Simulation summary

* AgInSnTe₃Se (P1): PBEsol shear modulus (VRH average) 14.52 GPa, Hill Young's modulus EH 37.15 GPa, highest Gamma-point phonon wavenumber of the calculated cell 206.7 cm^-1, formation energy referenced to the I-4 phases of AgInSnTe₄ and AgInSnSe₄ 4.674 meV/atom, polycrystalline Poisson's ratio ν (Hill average) 0.279, polycrystalline longitudinal elastic wave velocity vl 2.807 km/s
* yttrium lutetium scandium oxide YLu₂ScO₆ (P1): r²SCAN shear modulus (VRH average) 72.83 GPa, Hill Young's modulus EH 190.2 GPa, polycrystalline Poisson's ratio ν (Hill average) 0.306, polycrystalline longitudinal elastic wave velocity vl 6.069 km/s, isotropic aggregate VS 3.208 km/s
* SrB₂HfO₆ (R-3c): SevenNet-l3i5 (machine-learned potential) shear modulus (VRH average) 40.19 GPa, Hill Young's modulus EH 106.4 GPa, second-order elastic constant C11 211.4 GPa, second-order elastic constant C12 69.02 GPa, second-order elastic constant C13 65.89 GPa, second-order elastic constant C33 117.6 GPa
* Mg₄ZnS₂Se₃ (Imm2): PET-OMat-S (machine-learned potential) shear modulus (VRH average) 18.60 GPa, Hill Young's modulus EH 49.72 GPa, polycrystalline Poisson's ratio ν (Hill average) 0.337, polycrystalline longitudinal elastic wave velocity vl 4.925 km/s, isotropic aggregate VS 2.442 km/s, θD from elastic constants 280.2 K
* intermetallic Pd₂Sn₃ (P-3m1): MACE-MPA-0 (machine-learned potential) shear modulus (VRH average) 13.37 GPa, Hill Young's modulus EH 37.81 GPa, second-order elastic constant C11 89.48 GPa, second-order elastic constant C12 66.27 GPa, second-order elastic constant C13 66.95 GPa, second-order elastic constant C33 83.49 GPa
* Bi₂InTeSe₃Cl (Cm): r²SCAN shear modulus (VRH average) 15.16 GPa, Hill Young's modulus EH 38.61 GPa, highest Gamma-point phonon wavenumber of the calculated cell 197.5 cm^-1, polycrystalline Poisson's ratio ν (Hill average) 0.273, polycrystalline longitudinal elastic wave velocity vl 2.708 km/s, isotropic aggregate VS 1.514 km/s
* intermetallic NiPt₃Al₈ (Pm-3m): MACE-MPA-0 (machine-learned potential) shear modulus (VRH average) 40.71 GPa, Hill Young's modulus EH 109.1 GPa, second-order elastic constant C11 154.7 GPa, second-order elastic constant C12 92.92 GPa, second-order elastic constant C44 48.96 GPa, polycrystalline Poisson's ratio ν (Hill average) 0.340
* Cd2Zn3S2Te3 (R3m): PBEsol shear modulus (VRH average) 20.11 GPa, Hill Young's modulus EH 53.50 GPa, second-order elastic constant C11 81.68 GPa, second-order elastic constant C12 37.71 GPa, second-order elastic constant C13 34.49 GPa, second-order elastic constant C33 96.52 GPa
* intermetallic CdYAuGa (F-43m): PBEsol shear modulus (VRH average) 25.19 GPa, Hill Young's modulus EH 69.08 GPa, second-order elastic constant C11 108.1 GPa, second-order elastic constant C12 80.35 GPa, second-order elastic constant C44 37.48 GPa, polycrystalline Poisson's ratio ν (Hill average) 0.371
* intermetallic Ca₃Cu₂ (P-3m1): PET-MAD-S 1.6 (machine-learned potential) shear modulus (VRH average) 13.47 GPa, Hill Young's modulus EH 35.81 GPa, second-order elastic constant C11 49.81 GPa, second-order elastic constant C12 28.13 GPa, second-order elastic constant C13 28.07 GPa, second-order elastic constant C33 47.41 GPa
* hafnium vanadium nitride Hf₃VN (Pm-3m): SevenNet-0 (machine-learned potential) shear modulus (VRH average) 60.67 GPa, Hill Young's modulus EH 162.0 GPa, second-order elastic constant C11 291.4 GPa, second-order elastic constant C12 99.74 GPa, second-order elastic constant C44 44.30 GPa, polycrystalline Poisson's ratio ν (Hill average) 0.335
* titanium niobium tin carbide TiNbSnC (P-3m1): PET-OMat-S (machine-learned potential) shear modulus (VRH average) 89.01 GPa, Hill Young's modulus EH 220.8 GPa, second-order elastic constant C11 256.8 GPa, second-order elastic constant C12 88.28 GPa, second-order elastic constant C13 79.35 GPa, second-order elastic constant C33 268.1 GPa
* ScInY2N4 (C2/m): PBEsol shear modulus (VRH average) 108.4 GPa, Hill Young's modulus EH 270.7 GPa, polycrystalline Poisson's ratio ν (Hill average) 0.249, polycrystalline longitudinal elastic wave velocity vl 7.196 km/s, isotropic aggregate VS 4.162 km/s
* AgInGeTeS₃ (P1): PET-OMat-S (machine-learned potential) shear modulus (VRH average) 12.96 GPa, Hill Young's modulus EH 33.69 GPa, highest Gamma-point phonon wavenumber of the calculated cell 353.5 cm^-1, formation energy referenced to the I-4 phases of AgInGeS₄ and AgInGeTe₄ 12.08 meV/atom, polycrystalline Poisson's ratio ν (Hill average) 0.300, polycrystalline longitudinal elastic wave velocity vl 3.209 km/s
* delafossite CuAlO₂ (R-3m): PET-OMAD-S (machine-learned potential) shear modulus (VRH average) 76.60 GPa, Hill Young's modulus EH 201.2 GPa, polycrystalline Poisson's ratio ν (Hill average) 0.313, polycrystalline longitudinal elastic wave velocity vl 7.415 km/s, isotropic aggregate VS 3.865 km/s, θD from elastic constants 599.2 K
* HfSi₃C₄ (P-4m2): GFN1-xTB (tight binding) (remark: doubtful: the cell is unstable against strain in DFT) shear modulus (VRH average) 53.72 GPa, Hill Young's modulus EH 145.5 GPa, second-order elastic constant C11 335.1 GPa, second-order elastic constant C12 59.67 GPa, second-order elastic constant C13 118.5 GPa, second-order elastic constant C33 239.0 GPa
* InGa₄BP₆ (P3m1): PET-MAD-S 1.6+D3(BJ) (machine-learned potential) shear modulus (VRH average) 49.91 GPa, Hill Young's modulus EH 125.8 GPa, second-order elastic constant C11 154.7 GPa, second-order elastic constant C12 54.01 GPa, second-order elastic constant C13 43.85 GPa, second-order elastic constant C33 196.0 GPa
* hafnium platinum silicide HfPtSi (Pnma): PBEsol shear modulus (VRH average) 111.2 GPa, Hill Young's modulus EH 283.5 GPa, polycrystalline Poisson's ratio ν (Hill average) 0.275, polycrystalline longitudinal elastic wave velocity vl 5.036 km/s, isotropic aggregate VS 2.807 km/s, θD from elastic constants 371.2 K
* orthorhombic PbCl₂, at 8 GPa: PBEsol shear modulus (VRH average) 20.39 GPa, Hill Young's modulus EH 56.10 GPa, polycrystalline Poisson's ratio ν (Hill average) 0.376, polycrystalline longitudinal elastic wave velocity vl 3.801 km/s, isotropic aggregate VS 1.696 km/s; vs experimental value: PbCl2 (orthorhombic, Pnma) at ambient pressure: shear modulus = 10.24 GPa (298 K, Hill average of single-crystal constants, Brillouin scattering elastic constants), Poisson's ratio = 0.342 (single crystal, 298 K, isotropic Hill average from single-crystal elastic constants, Brillouin scattering), longitudinal speed of sound = 2.698 km/s (298 K, isotropic Hill average from single-crystal constants, Brillouin scattering elastic constants), transverse speed of sound = 1.323 km/s (298 K, isotropic Hill average from single-crystal constants, Brillouin scattering elastic constants)
* gallium niobium oxide GaNbO₄ (C2/m): PBEsol shear modulus (VRH average) 63.28 GPa, Hill Young's modulus EH 170.1 GPa, polycrystalline Poisson's ratio ν (Hill average) 0.344, polycrystalline longitudinal elastic wave velocity vl 7.263 km/s, isotropic aggregate VS 3.544 km/s
* intermetallic Pd₂AuCu (P4/mmm): EAM (force field) shear modulus (VRH average) 44.12 GPa, Hill Young's modulus EH 121.5 GPa, second-order elastic constant C11 195.4 GPa, second-order elastic constant C12 145.9 GPa, second-order elastic constant C13 150.4 GPa, second-order elastic constant C33 201.8 GPa
* intermetallic Ta₂W₂Cu (I4/mmm): MACE-MPA-0 (machine-learned potential) shear modulus (VRH average) 79.85 GPa, Hill Young's modulus EH 214.8 GPa, second-order elastic constant C11 334.6 GPa, second-order elastic constant C12 179.0 GPa, second-order elastic constant C13 186.7 GPa, second-order elastic constant C33 305.5 GPa
* CuAsTe (P-3m1): PET-OMat-S (machine-learned potential) shear modulus (VRH average) 14.78 GPa, Hill Young's modulus EH 40.78 GPa, second-order elastic constant C11 76.52 GPa, second-order elastic constant C12 57.14 GPa, second-order elastic constant C13 36.45 GPa, second-order elastic constant C33 95.34 GPa
* magnesium mercury selenide MgHg₃Se₄ (P-43m): PBEsol shear modulus (VRH average) 13.99 GPa, Hill Young's modulus EH 38.39 GPa, highest Gamma-point phonon wavenumber of the calculated cell 268.1 cm^-1, formation energy referenced to the F-43m phases of MgSe and HgSe 13.00 meV/atom, polycrystalline Poisson's ratio ν (Hill average) 0.372, polycrystalline longitudinal elastic wave velocity vl 3.151 km/s